DFT results

- HgMgS$_{2}$ (P3m1, #156): revPBE conduction-band effective mass 0.13 mₑ
- Zr$_{2}$GeSiO$_{8}$ (I$\bar{4}$, #82), -2.4% uniaxial strain parallel to [001]: DFT-PBE conduction-band effective mass 1.66 mₑ
- In$_{2}$AlP$_{2}$As (P3m1, #156): optB88-vdW conduction-band effective mass 0.05 mₑ
- cubic NaTaO$_{3}$ (Pm$\bar{3}$m, #221): DFT-PBE (remark: doubtful) conduction-band effective mass 0.42 mₑ
- YScNb$_{2}$O$_{8}$ (P2, #3), (001) in-plane biaxial strain of -0.75%: DFT-PBEsol conduction-band effective mass 1.98 mₑ
- Zn3SeTe2 (P3m1): AM05 conduction-band effective mass 0.09 mₑ
- Na$_{6}$O$_{2}$BrI (P4/mmm, #123): DFT-r2SCAN conduction-band effective mass 0.32 mₑ
- GaAl$_{2}$N$_{3}$ (Pm, #6), +0.5% uniaxial strain parallel to [010]: DFT-PBE conduction-band effective mass 0.26 mₑ
- Sc$_{5}$InN$_{6}$ (C2/m, #12): DFT-PBEsol (remark: doubtful) conduction-band effective mass 0.43 mₑ
- In$_{2}$GaP$_{3}$ (Imm2, #44), +0.75% uniaxial strain parallel to [100]: DFT (LDA) conduction-band effective mass 0.07 mₑ
- Cu$_{3}$TaAs$_{2}$I$_{2}$ (Cmm2, #35): DFT-r2SCAN (remark: doubtful) conduction-band effective mass 1.24 mₑ
- alpha-quartz GeO2 (P3221), +3% biaxial strain in the (0001) plane: revPBE conduction-band effective mass 0.44 mₑ
- sulvanite Cu$_{3}$NbS$_{4}$ (P$\bar{4}$3m, #215), +1% uniaxial strain parallel to [001]: DFT (LDA) conduction-band effective mass 1.19 mₑ
- In2Ga2SeTe3 (Fmm2), +3% biaxial strain in the (100) plane, other dimensions held: RPBE conduction-band effective mass 0.21 mₑ
- MgCdScGa3O8 (R3m): DFT-PBEsol conduction-band effective mass 0.27 mₑ
- Hf3ZrO8 (P-4m2), +2.4% biaxial strain in the (001) plane: MS2 conduction-band effective mass 0.89 mₑ
- Sr$_{3}$PbTi$_{2}$O$_{9}$ (P$\bar{3}$m1, #164): optB86b-vdW conduction-band effective mass 0.54 mₑ
- BiBr$_{3}$ (P6$_{3}$22, #182), (0001) in-plane biaxial strain of -3%: GLLB-SC (remark: doubtful: the result may have an error that comes from the set-up or the analysis) conduction-band effective mass 0.64 mₑ
- Cd$_{3}$H$_{4}$O$_{5}$ (P$\bar{3}$m1, #164): r2SCAN+D4 conduction-band effective mass 0.28 mₑ
- Ga$_{5}$AlN$_{6}$ (R3, #146): DFT (LDA) conduction-band effective mass 0.20 mₑ
- Pb$_{2}$SSe (Pmmn, #59): DFT-PBEsol (remark: doubtful) conduction-band effective mass 0.12 mₑ
- SiBr$_{4}$ (P2$_{1}$/c, #14), external pressure of 1 GPa: PBEsol+D3(BJ) conduction-band effective mass 1.01 mₑ
- θ-Al$_{2}$O$_{3}$, -1.6% uniaxial strain parallel to [010]: BLYP+D3(BJ) conduction-band effective mass 0.43 mₑ
- Pb2TlTaO6 (Fm-3m): DFT-PBE conduction-band effective mass 0.28 mₑ
- cristobalite-like GeSe$_{2}$ (I$\bar{4}$2d, #122), -1.6% uniaxial strain parallel to [100]: DFT-PBEsol conduction-band effective mass 0.51 mₑ
- K3Sb (P63/mmc), at 2 GPa: DFT-PBE conduction-band effective mass 0.15 mₑ
- cubic BaTiO$_{3}$, (001) in-plane biaxial strain of -0.75%: DFT-PBEsol conduction-band effective mass 0.56 mₑ [observed: unstrained BaTiO3 (P4mm): electron mass = 6.5 m_e]
- GeSi$_{2}$O$_{6}$ (C2, #5), (100) in-plane biaxial strain of +1.6%: DFT-PBEsol conduction-band effective mass 0.52 mₑ
- rutile NiF$_{2}$ (P4$_{2}$/mnm, #136): mBJ conduction-band effective mass 2.86 mₑ
- Ge3Si3N8 (C2), +3% shear strain between [010] and [001]: DFT-PBE conduction-band effective mass 0.41 mₑ
- InGa4AlN6 (P3m1): rev-vdW-DF2 conduction-band effective mass 0.16 mₑ
- Ca2HfGeO6 (P4/mmm): DFT-PBE conduction-band effective mass 0.33 mₑ